We ran DFT-LDA on a (110) slab of zinc telluride (17.1 Å thin film) and found that its EA is 3.5 eV. When ZnTe (F-43m) is measured, the electron affinity is 3.5 eV (approximate value).

When a (11-20) slab of Ta2NbVN4 (P-6m2) (5.8 Å thin film) is calculated with DFT-LDA (remark: doubtful), the work function Φ is 4.0 eV.